MACE-MPA-0 (machine-learned potential) gives ordered Al0.5In0.125Ga0.375N (space group No. 81) an energy of mixing from In5Ga3N8 and Al5Ga3N8 in the P-4 structure of 12.37 meV/atom.